DFT results

harmonic transition-state theory on rev-vdW-DF2 gives the reaction CH3CH2OH* → CH3CH2O* + H* on Ru(0001) precovered with 5.9 Cl per nm² (1.02 nm² cell) (remark: this method missed its lab check on clean surfaces' barriers) a log10(k<sub>1</sub>/s⁻¹), forward step, T = 200 °C of 4.9, a log10(k<sub>1</sub>/s⁻¹), forward step, T = 300 °C of 6.3, a log10(k<sub>1</sub>/s⁻¹), forward step, T = 400 °C of 7.3 and a log10 k<sub>b</sub> (s⁻¹ per site, unit coverages) at 300 °C of 6.2.
harmonic transition-state theory on rev-vdW-DF2 gives the reaction Rh(MeCp)* + O* → Rh(cyclo[C(CH2)CHCHCHCH])* + OH* on Rh(100) (remark: this method missed its lab check on barriers; a ligand is bound by another atom than usual; an adsorbate's ring lies on the surface, and has nearly left its metal; the barrier may be far too high, as the path may not begin at the reactant's lowest pose) a log10 of the forward rate constant in site⁻¹ s⁻¹ at 200 °C and unit coverages of 1.8, a log10 of the forward rate constant in site⁻¹ s⁻¹ at 300 °C and unit coverages of 3.6 and a log10 of the forward rate constant in site⁻¹ s⁻¹ at 400 °C and unit coverages of 4.9.
harmonic transition-state theory on rev-vdW-DF2 predicts that the reaction Ni(tmeda)* → Ni* + tmeda* on Al-terminated Ni2Al3(10-11) (tmeda: tetramethylethylenediamine) (remark: this method missed its lab check on barriers; the surface itself rearranges) has a log10(k<sub>1</sub>/s⁻¹), forward step, T = 200 °C of -1.3, a log10(k<sub>1</sub>/s⁻¹), forward step, T = 300 °C of 1.1, a log10(k<sub>1</sub>/s⁻¹), forward step, T = 400 °C of 2.8 and a log10 k<sub>b</sub> (s⁻¹ per site, unit coverages) at 300 °C of 3.7.
harmonic transition-state theory on RPBE//rev-vdW-DF2 gives the reaction Al(CH3)(Cp)* → Al(CH3)* + (Cp)* on Al/Ir-terminated IrAl(110) (remark: an adsorbate's ring lies on the surface, and has nearly left its metal) a log10(k<sub>1</sub>/s⁻¹), forward step, T = 200 °C of 9.8, a log10(k<sub>1</sub>/s⁻¹), forward step, T = 300 °C of 10.4 and a log10(k<sub>1</sub>/s⁻¹), forward step, T = 400 °C of 10.9.
harmonic transition-state theory on optB88-vdW//rev-vdW-DF2 predicts that the reaction Ir(MeCp)(cod)* → Ir(MeCp)* + cod* on Ir(111) precovered with 7.4 O per nm² (1.61 nm² cell, cod: 1,5-cyclooctadiene) (remark: the same calculation in rev-vdW-DF2 missed its lab check on clean surfaces' barriers; includes a transfer of charge that depends on the cell, and is probably overstated; DFT didn't follow the whole path; may be too fast, as any rise to the separated fragments isn't counted) has a log10(k<sub>1</sub>/s⁻¹), forward step, T = 200 °C of -4.5, a log10(k<sub>1</sub>/s⁻¹), forward step, T = 300 °C of -1.3 and a log10(k<sub>1</sub>/s⁻¹), forward step, T = 400 °C of 1.0.
harmonic transition-state theory on RPBE//rev-vdW-DF2 gives the reaction Co(iPr-dad)2* → Co(iPr-dad)* + iPr-dad* on Co/Si-terminated CoSi(100) precovered with 20.5 Co per nm² (1.56 nm² cell, iPr-dad: 1,4-diisopropyl-1,4-diazabutadiene) (remark: may include the slab's own magnetism; the barrier may be far too high, as the path may not begin at the reactant's lowest pose; the surface itself rearranges; DFT didn't follow the whole path; may be too fast, as any rise to the separated fragments isn't counted) a log10(k<sub>1</sub>/s⁻¹), forward step, T = 200 °C of -14.2, a log10(k<sub>1</sub>/s⁻¹), forward step, T = 300 °C of -9.5 and a log10(k<sub>1</sub>/s⁻¹), forward step, T = 400 °C of -6.2.
harmonic transition-state theory on optB88-vdW//rev-vdW-DF2 predicts that the reaction Cu(acac)2* → Cu(CH3C(O)CHC(CH2)O)(acac)* + H* on Al/Cu-terminated η2-CuAl(001) (axes b < c < a) (acac: acetylacetonate) (remark: the same calculation in rev-vdW-DF2 missed its lab check on barriers; it probably has a faster way to split) has a log10(k<sub>1</sub>/s⁻¹), forward step, T = 200 °C of 5.9, a log10(k<sub>1</sub>/s⁻¹), forward step, T = 300 °C of 6.8, a log10(k<sub>1</sub>/s⁻¹), forward step, T = 400 °C of 7.5, a log10 k<sub>b</sub> (s⁻¹ per site, unit coverages) at 300 °C of 0.2 and a log₁₀ of the surface reaction probability per collision from the gas phase at 300 °C of 0.0.
harmonic transition-state theory on rev-vdW-DF2 gives the reaction Pt(CH3)2(CO)2* → Pt(CH3)(CO)2* + CH3* on Si-terminated PtSi(011) (axes b < a < c) precovered with 3.8 CH3 per nm² (1.58 nm² cell) (remark: this method missed its lab check on clean surfaces' barriers; may be too fast, as any rise to the separated fragments isn't counted) a log10(k<sub>1</sub>/s⁻¹), forward step, T = 200 °C of 8.9, a log10(k<sub>1</sub>/s⁻¹), forward step, T = 300 °C of 9.5, a log10(k<sub>1</sub>/s⁻¹), forward step, T = 400 °C of 9.9 and a log₁₀ of the reaction probability per gas-surface collision at 300 °C, without blocking by the layer of 0.0.
harmonic transition-state theory on r2SCAN+rVV10//rev-vdW-DF2 gives the reaction N2O* → N2* + O* on Mo(110) precovered with 1.7 PhEt per nm² (1.75 nm² cell, PhEt: ethylbenzene) (remark: the same calculation in rev-vdW-DF2 missed its lab check on clean surfaces' barriers; it may split as it lands; the layer rearranges into a higher form than its reference, and a lower one may exist; the search may have missed a lower arrangement of the layer; no saddle was found on the path) a log10(k<sub>1</sub>/s⁻¹), forward step, T = 200 °C of 11.9, a log10(k<sub>1</sub>/s⁻¹), forward step, T = 300 °C of 12.2 and a log10(k<sub>1</sub>/s⁻¹), forward step, T = 400 °C of 12.4.
harmonic transition-state theory on RPBE//rev-vdW-DF2 gives the reaction Co(iPr-dad)2* → Co(CH3CH(CH3)NCHCNCH(CH3)CH3)(iPr-dad)* + H* on Si-terminated CoSi2(111) precovered with 6.1 Co per nm² (1.49 nm² cell, iPr-dad: 1,4-diisopropyl-1,4-diazabutadiene) (remark: may be too fast, as any rise to the separated fragments isn't counted; the reactant is unbound in this method, so this means little) a log10(k<sub>1</sub>/s⁻¹), forward step, T = 200 °C of 11.5, a log10(k<sub>1</sub>/s⁻¹), forward step, T = 300 °C of 11.8 and a log10(k<sub>1</sub>/s⁻¹), forward step, T = 400 °C of 12.1.
harmonic transition-state theory on RPBE//rev-vdW-DF2 gives the reaction Ru(tmm)(CO)3* → Ru(tmm)(CO)2* + CO* on Al-terminated RuAl(100) precovered with 3.1 CH3CH(CH2)CH3 per nm² (1.61 nm² cell, tmm: trimethylenemethane) (remark: may be too fast, as any rise to the separated fragments isn't counted; the reactant is unbound in this method, so this means little) a log10(k<sub>1</sub>/s⁻¹), forward step, T = 200 °C of 2.6, a log10(k<sub>1</sub>/s⁻¹), forward step, T = 300 °C of 4.1 and a log10(k<sub>1</sub>/s⁻¹), forward step, T = 400 °C of 5.2.
harmonic transition-state theory on optB88-vdW//rev-vdW-DF2 predicts that Al(CH<sub>3</sub>)<sub>3</sub>Cl(ads) → Al(CH<sub>3</sub>)<sub>3</sub>(ads) + Cl(ads) on Al-terminated NiAl(100) (remark: the same calculation in rev-vdW-DF2 missed its lab check on barriers; a bond is so stretched that an adsorbate may be little more than its pieces) has a log10(k<sub>1</sub>/s⁻¹), forward step, T = 200 °C of 12.3, a log10(k<sub>1</sub>/s⁻¹), forward step, T = 300 °C of 12.3 and a log10(k<sub>1</sub>/s⁻¹), forward step, T = 400 °C of 12.3.
harmonic transition-state theory on rev-vdW-DF2 gives the reaction cyclo[C(CH3)(SiI)CHCHCHCH]* → (MeCp)* + SiI* on Sc/Si-terminated ScSi(010) (axes c < a < b) (remark: this method missed its lab check on barriers; the path may rise further; the barrier may be far too high, as the path may not begin at the reactant's lowest pose; only an estimate, as no saddle converged; further bonds break past the saddle) a log10(k<sub>1</sub>/s⁻¹), forward step, T = 200 °C of 4.0, a log10(k<sub>1</sub>/s⁻¹), forward step, T = 300 °C of 5.6, a log10(k<sub>1</sub>/s⁻¹), forward step, T = 400 °C of 6.7 and a log10 k<sub>b</sub> (s⁻¹ per site, unit coverages) at 300 °C of -21.2.
harmonic transition-state theory on optB88-vdW//rev-vdW-DF2 predicts that the reaction Sc(Me-amd)3* + H* → Sc(Me-amd)2* + HMe-amd* on Al/Sc-terminated Al3Sc(111) precovered with 6.9 H per nm² (2.03 nm² cell, HMe-amd: N,N'-dimethylacetamidine, Me-amd: N,N'-dimethylacetamidinate) (remark: the same calculation in rev-vdW-DF2 missed its lab check on clean surfaces' barriers; the search may have missed a lower arrangement of the layer; the barrier may be too low, as DFT didn't follow the whole path; a lower path may have been missed; only an estimate, as no saddle converged; may be too fast, as any rise to the separated fragments isn't counted) has a log10 of the forward rate constant in site⁻¹ s⁻¹ at 200 °C and unit coverages of -0.9, a log10 of the forward rate constant in site⁻¹ s⁻¹ at 300 °C and unit coverages of 1.6 and a log10 of the forward rate constant in site⁻¹ s⁻¹ at 400 °C and unit coverages of 3.3.
harmonic transition-state theory on optB88-vdW//rev-vdW-DF2 predicts that the reaction Ta(CH3)(NH2)Cl2* → Ta(CH3)Cl2* + NH2* on N-terminated ε-TaN(10-11) (remark: the same calculation in rev-vdW-DF2 missed its lab check on barriers) has a log10(k<sub>1</sub>/s⁻¹), forward step, T = 200 °C of 6.0, a log10(k<sub>1</sub>/s⁻¹), forward step, T = 300 °C of 7.4, a log10(k<sub>1</sub>/s⁻¹), forward step, T = 400 °C of 8.4 and a log10 k<sub>b</sub> (s⁻¹ per site, unit coverages) at 300 °C of 1.3.
harmonic transition-state theory on RPBE//rev-vdW-DF2 predicts that dissociation of adsorbed Al(N(CH<sub>3</sub>)<sub>2</sub>)I into adsorbed Al(N(CH<sub>3</sub>)<sub>2</sub>) and an adsorbed I atom on Al-terminated D023-ZrAl<sub>3</sub>(110) has a log10(k<sub>1</sub>/s⁻¹), forward step, T = 200 °C of 8.2, a log10(k<sub>1</sub>/s⁻¹), forward step, T = 300 °C of 9.0, a log10(k<sub>1</sub>/s⁻¹), forward step, T = 400 °C of 9.5 and a log10 k<sub>b</sub> (s⁻¹ per site, unit coverages) at 300 °C of 11.3.